gas-phase protolysis Ru(acac)2(CO)2 + N2H4 → Ru(NH2NH)(acac)(CO)2 + Hacac, Hacac: acetylacetone (enol), acac: acetylacetonate / transition-state theory with Eckart tunneling on ωB97M-V//ωB97X-D3(BJ) (remark: this method missed its lab check on rates) / log10 of the reaction probability per collision (100 °C, high-pressure limit): -17.7 / log10 of the reaction probability per collision (200 °C, high-pressure limit): -15.1 / log10 of the reaction probability per collision (300 °C, high-pressure limit): -13.4 / log10 of the reaction probability per collision (400 °C, high-pressure limit): -12.2
amorphous Ga-Zn oxide (Ga:Zn = 5:1), Ga atom (bonded to 4 O; 3.34 Å from the defect) at an O vacancy holding one H (charge -1; as H on metal; the missing O was bonded to 3 Ga; nearest metals Ga at 1.6 Å, Ga at 1.7 Å, Ga at 2.2 Å, Ga at 3.2 Å and Ga at 3.3 Å) / HSE06 on r²SCAN geometries (remark: such values missed their lab check; a learned potential made the glass; metals trap two of the electrons) / quadrupole coupling C_Q of ⁷¹Ga: 17.1 MHz
HfN (Fm-3m), V in solid solution, element-rich limits at μi = μi(pure element) or where a vacancy formation energy reaches zero, other compounds neglected / PBEsol on r²SCAN geometries (remark: not checked against measurements) / equilibrium activation energy of diffusion as an interstitial, from its most stable site (Hf-rich): 7.91 eV / equilibrium activation energy of diffusion as an interstitial, from its most stable site (N-rich): 9.81 eV
hydrogenated amorphous silicon carbide (SiC:H) with 42% H (modelled as Si40C44H60), reaction Si-Si + CH3OH → Si-OCH3 + H-Si of one molecule with one Si-Si bond, mean over 3 typical bonds / r²SCAN on r²SCAN+rVV10 geometries (remark: the same calculation in r2SCAN+rVV10 missed its lab check on reaction energies; the glass is a bond-switching model; many such bonds gave no path) / reaction energy (from the free gas and the empty glass, negative if favourable): 1.03 eV
reaction Al(C2H5)(hfac)* → Al(C2H5)* + hfac* on Al/Cu-terminated η2-CuAl(001) (axes b < c < a), hfac: hexafluoroacetylacetonate / r²SCAN+rVV10//rev-vdW-DF2 (remark: this method puts whole depositions too far uphill) / reaction energy (each species adsorbed separately): 1.54 eV
adsorbate-free Cu (100) facet, Si atom (bonded to N and 3 C) of intact adsorbed SiMe3(NMe2), surface coverage 0.99 nm⁻² / r²SCAN ΔSCF on r²SCAN+rVV10 geometries (remark: not checked against measurements; the hole is probably overscreened in this small cell) / core-level Si 2p3/2 binding-energy shift (relative to Si bonded to N and 3 C in gaseous SiMe3(NMe2), after adding the adsorbate-free surface's work function): -0.02 eV / final-state (screening) part of the Si 2p3/2 shift (relative to Si bonded to N and 3 C in gaseous SiMe3(NMe2), after adding the adsorbate-free surface's work function): -1.64 eV
wurtzite GaN (P63mc), In on Ga's site next to interstitial Li, charge +1, atom: Li with 3 N at 1.89 to 1.95 Å and 6 Ga at 2.29 to 2.43 Å, part of the defect / DFT-r2SCAN / Bader charge of Li (ground state): 0.81 e
α-Al2O3 (R-3c), point defect Os_{Al}, charge 0, spin 1/2, about C3 symmetry, nucleus: Os with 6 O at 2.02 to 2.04 Å, part of the defect and with the most spin / PBEsol on HSE06 geometries (remark: transition-metal guests' couplings missed their lab check; much of the isotropic part may be the PAW potential's error; the PAW potential made test molecules' isotropic parts too large; the orbital term is left out, and may be large; the isotropic part lacks core polarization) / isotropic ¹⁸⁹Os hyperfine coupling a: -182 MHz
cubic Y2O3, Si_{Y}-O_{i} pair, charge -1, C1 symmetry, local vibrational mode: the 2nd highest of 5 found about its light atoms / HSE06 at r²SCAN's lattice (remark: its lab check passed, but had no case like this) / harmonic wavenumber: 896 cm-1
amorphous 10:1:1 indium-gallium-zinc oxide, O atom (neighbours Zn at 1.96 Å (which has 4 O), In at 2.15 Å (5 O), In at 2.27 Å (6 O), In at 2.33 Å (6 O); 2.14 Å from the defect) at an O vacancy (charge +2; the missing O was bonded to 2 In and 2 Zn; nearest metals Zn at 2.2 Å, In at 2.3 Å, In at 2.5 Å, Zn at 2.5 Å and In at 3.4 Å), spectral broadening 1 eV, measured ZnO peak used as the energy calibration standard / r²SCAN with half a core hole (remark: such values missed their lab check; a learned potential made the glass) / onset of the O K-edge absorption (where the cross-section reaches 0.25 Mb): 530.92 eV / centroid of the O K-edge absorption (over 528 to 548 eV): 538.25 eV / peak energy of the O K-edge absorption (1st of 5 peaks): 533.0 eV / peak energy of the O K-edge absorption (2nd of 5 peaks): 534.7 eV / peak energy of the O K-edge absorption (3rd of 5 peaks): 536.7 eV / peak energy of the O K-edge absorption (4th of 5 peaks): 539.1 eV
Si2Cl6* → SiCl2SiCl3* + Cl* on Co/Si-terminated CoSi(100) with 6.8 Cl/nm² preadsorbed, 1.17 nm² surface supercell / RPBE//rev-vdW-DF2 (remark: it binds differently on the clean surface) / energy of the transition state less that on the clean surface, both relative to the gas: 4.13 eV
gaseous SbCl2Br, name: bromodichloroantimony / G0W0@ωB97X-D3(BJ)//ωB97X-D3(BJ) / binding energy of occupied level 1 (counted from the highest, with levels of like energy grouped): 10.4 eV
(101)-oriented alpha-cristobalite SiO2 with 4.9 Q3 Si-OH surface sites per nm², band of the Si-O stretch of OH bonded to Hf and Si (one mode per cell) at the reacting site after the step O-HfBr3* + NH3 → O-HfBr2(NH2)* + HBr (earlier: HfBr4 binds at O-H and loses Br as HBr), 1.6 nm² supercell / r²SCAN+rVV10 (remark: not checked against measurements; the product may have lower forms) / infrared intensity (per cell, field normal to the surface): 53 km/mol
amorphous 4:2:3 indium-gallium-zinc oxide, Zn atom (neighbours O at 1.96, 1.97, 1.97 and 1.98 Å; nearest metal Ga at 3.04 Å; 4.7 Å from the defect) at an O vacancy holding one H (charge 0; as H on metal; the missing O was bonded to 2 In and 2 Zn; nearest metals In at 1.9 Å, Zn at 2.2 Å, In at 2.3 Å, Zn at 2.3 Å and In at 3.3 Å) / HSE06 on r²SCAN geometries (remark: a learned potential made the glass; this form is never the stable one in HSE06) / net s spin on the atom (in its PAW sphere): 0.002 electrons / net p spin on the atom (in its PAW sphere): 0.002 electrons / net d spin on the atom (in its PAW sphere): 0.002 electrons
hydroxylated m-HfO2(001) at a bridging OH coverage of 7.6 nm⁻², surface Hf atom (bonded to 6 O, and to O of the adsorbate; 1.1 Å below the adsorbate-free surface's top heavy atom) beside intact adsorbed H2O, surface coverage 0.95 nm⁻² / r²SCAN ΔSCF on r²SCAN+rVV10 geometries (remark: its lab check passed, but had no case like this; less sure for a transition metal in a compound) / core-level Hf 4f7/2 binding-energy shift (relative to the substrate's own line): 0.11 eV / initial-state part of the Hf 4f7/2 shift (relative to the substrate's own line): -0.14 eV / final-state (screening) part of the Hf 4f7/2 shift (relative to the substrate's own line): 0.25 eV
Ga atom inserted into amorphous W39Si23N38, relaxed from the largest voids, site-averaged / DFT-r2SCAN (remark: a learned potential made the glass) / Bader charge of Ga (at the easiest hop's saddle): 0.67 e / Bader volume of Ga (at the easiest hop's saddle): 13.7 Å³ / magnetic moment of Ga (at the easiest hop's saddle): 0 μB / distance from Ga to its nearest atom (at the easiest hop's saddle): 1.96 Å
interstitial H in the Mo(111) subsurface, adsorbate density 9.7 H nm⁻² (5/cell), lowest-energy position of the weakest-bound atom for depths from 2.15 to 4.3 Å, remaining adsorbates on the surface / rev-vdW-DF2 (remark: this method missed its lab check on pure metals) / energy relative to H on the surface: 0.95 eV
GaAs, point defect Ti_{i}, net charge: +1, number of unpaired electrons: 3 / DFT-r2SCAN / on-site force constant of Ti (in any direction): 7.4 eV/Å²
Al(EtCp)Cl2 adsorbed on Al-terminated Ni2Al3(10-11) / detailed balance with unit sticking on RPBE//rev-vdW-DF2 (remark: the same calculation in rev-vdW-DF2 missed its lab check on binding energies) / log10 of the desorption rate constant in s⁻¹ (200 °C): 4.1 / log10 of the desorption rate constant in s⁻¹ (300 °C): 6.4 / log10 of the desorption rate constant in s⁻¹ (400 °C): 7.9
Si (Fd-3m), interstitial He at the 30° Shockley partial, Burgers vector 1/6⟨112⟩, line along ⟨110⟩, glide plane (111), core structure: glide set, with its core atoms paired along the line, one defect per 15.4 Å of line / HSE06 on r²SCAN geometries (remark: the same calculation in r2SCAN missed its lab check) / binding energy to the dislocation (positive if they attract, Fermi level 0.16 eV above the valence band): 0.68 eV / binding energy to the dislocation (positive if they attract, Fermi level 1.11 eV above the valence band): 0.68 eV
TaSi2 (P6222), free-standing (10-11) slab, 0.78 nm thick,, [11-2-3] transport at 300 K, 20-atomic-layer slab with two Si-terminated surfaces, each cleaved 0.67 Å above the underlying Si layer / RPBE on rescaled r²SCAN geometries (remark: not checked against measurements) / ballistic conductance per width (Fermi level shifted by -0.2 eV): 1.74 G₀/nm / ballistic conductance per width (Fermi level shifted by -0.1 eV): 1.54 G₀/nm / ballistic conductance per width (Fermi level shifted by +0.1 eV): 2.76 G₀/nm / ballistic conductance per width (Fermi level shifted by +0.2 eV): 3.44 G₀/nm
the aqueous cleavage of the Ge-H bond of Ge(SiH3)3-H (a cluster model of SiGe) by water (helped by H3PO4), 3 further explicit waters, etchant at 1 mol/L, direct path with no adduct / r²SCAN-D4/SMD//B3LYP-D4 (remark: this method missed its lab check) / Gibbs energy of the reactant complex relative to the separated reactants (25 °C): 34.0 kJ/mol / Gibbs energy of the transition state relative to the separated reactants (Ge-O forms, Ge-H breaks and H transfer, 25 °C): 140.6 kJ/mol / Gibbs energy of the product complex relative to the separated reactants (25 °C): 38.8 kJ/mol
bare Al(111), reaction H2 → H* + H* (dissociative adsorption), 1.10 nm² cell / r²SCAN+rVV10 (remark: this method missed its lab check on barriers) / activation barrier (from the adsorbed state): 1.01 eV / transition-state energy (relative to the separated reactants): 0.99 eV / reverse barrier: 0.56 eV
4H-SiC(000-1), with one H on each top C atom, after replacing 12.2 H per nm² by Cl, reaction H(surface) + 1/2 Cl2(g) → Cl(surface) + 1/2 H2(g), 0.98 nm² cell / RPBE//r²SCAN+rVV10 (remark: r2SCAN+rVV10 missed its lab check on metals; a rebuilt layer, which a real surface needn't reach; on the hexagonally stacked one of this polytype's two terraces) / mean reaction energy (from zero up to this coverage): 0.26 eV